DFT results

Crystal & Symmetry & Case & Theory & Remark & Solute-vacancy binding energy (positive if they attract) [eV] \\
\hline
zirconium(III) nitride & Fm-3m, cubic & nickel diffusion by exchange with a vacancy, on the Zr sublattice, in a pair with one Zr vacancy & optB86b-vdW on r²SCAN geometries & not checked against measurements & 0.02 \\